An Irᵢ center in 4H-SiC (space group #186) (4H host, defect charge +1) was studied in DFT-r2SCAN (remark: such values missed their lab check; the frozen core may make Si's shifts 10 to 20% too large), where its initial-state Si 2p binding-energy shift from the perfect crystal (mean over 2 atoms 2.2 Å from the defect's centre) equals 0.65 eV, its initial-state Si 2p binding-energy shift from the perfect crystal (one atom 2.5 Å from the defect's centre, the lower in value of 2 sorts there) equals 0.23 eV, its initial-state Si 2p binding-energy shift from the perfect crystal (one atom 2.5 Å from the defect's centre, the higher in value of 2 sorts there) equals 0.88 eV, its initial-state Si 2p binding-energy shift from the perfect crystal (mean over 2 atoms 2.7 Å from the defect's centre) equals 0.49 eV and its initial-state Si 2p binding-energy shift from the perfect crystal (one atom 3.3 Å from the defect's centre) equals 0.60 eV.

Within DFT-r2SCAN, the Kᵢ–Ga_Si pair in alpha-quartz SiO₂ (space group #154) (in the q = 0 charge state) (remark: such values missed their lab check) is found to have an initial-state Si 2p binding-energy shift from the perfect crystal (one atom 4.0 Å from the defect's centre) of -0.58 eV and an initial-state Si 2p binding-energy shift from the perfect crystal (one atom 4.3 Å from the defect's centre) of 0.50 eV.